Calculated properties

r²SCAN on HSE06 geometries gives a Cl dopant on an O site paired with a Ta dopant on a Zr site in monoclinic zirconia (charge +1, spin 1/2, on the O site with 3 Zr at a mean 2.09 Å, about C1 symmetry, nucleus: Zr with 7 O at 2.05 to 2.26 Å, 3.49 Å from the atom with the most spin) (remark: hardly checked against measurements for such a metal; the isotropic part lacks core polarization; in a test radical the isotropic part was over 25% off the all-electron value) an axial ⁹¹Zr hyperfine coupling b (A∥ = a + 2b) of 0.57 MHz. DD-PBE0 on HSE06 geometries predicts that a C dopant on an O site paired with a Si dopant on a Hf site in HZO (HfZrO$_{4}$) (Pc) (polar orthorhombic phase, Hf and Zr in alternate (001) planes, charge +1, spin 1/2, on the O site with 2 Hf and 1 Zr at a mean 2.11 Å, about C1 symmetry, nucleus: Zr with 7 O at 2.09 to 2.26 Å, 3.12 Å from the atom with the most spin) (remark: the isotropic part lacks core polarization) has an axial ⁹¹Zr hyperfine coupling b (A∥ = a + 2b) of -1.76 MHz.